First-principles data

Crystal & Symmetry & System & Method & Remark & Surface energy [J/m2] \\
\hline
CuAgCa$_4$N$_2$ (1 1 0) & Amm2, orthorhombic & 4.3-Å-thick slab & r2SCAN+SOC & doubtful: it includes the strain energy of another functional's geometry & 1.31 \\
Y$_2$SiSe (11-20) & R-3m, rhombohedral & 12.1-Å-thick slab & HSE06 & doubtful: it includes the strain energy of another functional's geometry & 1.30 \\
Mg2Sc2Ag3 & R-3m & (0001) surface, 21.3 Å film & OFR2 & doubtful: it includes the strain energy of another functional's geometry & 0.83 \\
Nb$_6$CP$_2$ (1 1 0) & C2/m, monoclinic & 6.3-Å-thick slab & PBEsol & - & 2.90 \\
Au$_3$Ge$_2$ (1 1 0) & P-1, triclinic & 8.9-Å-thick slab & PBEsol & - & 0.70 \\
ScGeTaO$_6$ (1 0 0) & P4$_2$nm, tetragonal & 4.6-Å-thick slab & r2SCAN & - & 1.12 \\
PdYAs (1 0 0) & Pnma, orthorhombic & 3.5-Å-thick slab & HSE06 & doubtful: it includes the strain energy of another functional's geometry & 1.28 \\
PdBaGe (1 1 0) & P2$_1$3, cubic & 14.3-Å-thick slab & r2SCAN+SOC & - & 0.83 \\
L10 HgPt (1 1 0) & - & 4.2-Å-thick slab & WC & doubtful: it includes the strain energy of another functional's geometry & 1.63 \\
WRh2Cu & I4/mmm & (100) surface, 5.8 Å film & WC & doubtful: it includes the strain energy of another functional's geometry & 3.11 \\
FeLaSi$_3$ (1 0 0) & I4mm, tetragonal & 8.3-Å-thick slab & LDA & doubtful: it includes the strain energy of another functional's geometry & 1.62 \\
chalcopyrite SnZnN$_2$ (1 1 0) & - & 10.0-Å-thick slab & PBEsol & - & 1.61 \\